DFT results

DFT-PBEsol predicts that a neutral Pt-on-Si antisite defect (site 1 of 3) in Y₂CrPt₃Si₄ (P4̄m2) (relative to the pure elements, supercell of 30 atoms) has a formation energy of 1.2 eV.

EV93 gives neutral He in an interstitial position in Cs₂LiMnH₆ (P3̄) (30 atoms/cell) a calculated largest eigenvalue gap in the neighborhood of the Fermi level of 1.076 eV and a calculated energy gap between occupied and unoccupied states of 0.617 eV.

DFT-HSE06 predicts that P-site S in Y₈GeP₃Se₄ (R3̄m) (1 out of 6) (remark: doubtful: it includes the strain energy of another functional's geometry) has a substitution energy of -0.5 eV.

DFT-PBEsol predicts that a neutral Y vacancy in Y2RuCoSi2 (P-4m2) (24-atom cell) has a DOS within ~0.4 eV of E_F of 0.629 states/eV per atom.

DFT-HSE06 predicts that K₂PbW₂O₈ (R3̄m) has a formation enthalpy of -2.1 eV atom⁻¹.

DFT-r2SCAN gives InSn5 (Cmmm) a mean atomic volume of 27 Å3/atom.

DFT-r2SCAN predicts that a neutral Si vacancy (4-fold site) in YPtSi2 (P21/m) (32-atom cell) has a DOS within ~0.4 eV of E_F of 0.359 states/eV per atom.

r2SCAN+SOC predicts that In substituting for Si in SrPdAuSi2 (I-4m2) (1 in 10) has a substitution energy of 0.0 eV.

DFT-HSE06 predicts that Ba₂Sr₄N₃H₃ (C2/m) has a calculated bandgap of 2.6 eV.

DFT-r2SCAN gives Pd₃Cu₂Au₃ (Amm2) an average distance from Au to its 12 nearest neighbors of 2.787 angstrom.

r2SCAN+D3(BJ)-ATM predicts that a neutral P vacancy (site 3 of 4) in ordered AlP₀.₈Sb₀.₂ (Cm) (relative to the pure elements, supercell of 50 atoms) has a formation energy of 4.5 eV.

PET-OMat-S (machine-learned potential) predicts that HfTiN (P3m1) has a second-order elastic constant C44 of 52.77 GPa, a Poisson's ratio (Hill) of 0.292, a polycrystalline longitudinal sound velocity of 5.290 km/s, a shear sound speed (polycrystalline) of 2.869 km/s and a Debye temperature derived from elastic moduli of 394.7 K.

HSE12s gives Mg₄PtCu (1 0 0) (I422) (12.8 Å slab) (remark: doubtful: it includes the strain energy of another functional's geometry) a specific surface energy of 1.1 J m⁻².

DFT-r2SCAN gives Sr₄TiCoO₈ (Cmmm) (remark: doubtful: the average over energy may be far from the value at the Fermi level itself, and can even change the other way) a DOS within ~0.4 eV of E_F of 0.277 states/eV per atom.

DFT-PBEsol predicts that Mg₃Y₃Cu₂Zn (P31m) has a DOS within ~0.4 eV of E_F of 0.790 states/eV per atom.

DFT-PBEsol predicts that Cs₂Cd₂SPo₂ (C2/m) has a harmonic average of the effective mass of holes over crystal directions of 0.339 m0, a polycrystalline shear modulus in the Voigt-Reuss-Hill approximation of 8.14 GPa, a Hill Young's modulus E_H of 20.90 GPa, a Poisson's ratio (Hill) of 0.283 and a polycrystalline longitudinal sound velocity of 2.143 km/s.